compound	case	functional	remark	Si 2p3/2 core ionization energy (relative to the vacuum level of the surface with no adsorbate, calibrated using one experimental peak) [eV]	XPS chemical shift of Si 2p3/2 from the substrate component [eV]
Si(100)-(2×1):F with F–Si–Si–F dimers	surface Si atom (bonded to F, and to 2 F and N of the adsorbate; 0.4 Å below the adsorbate-free surface's top heavy atom) beside reacted NF3 (split into N (on Si) and 3 × F (on Si)), at a coverage of 0.85/nm²	PBEsol ΔSCF on r²SCAN+rVV10 geometries	other products may be lower	109.42	3.78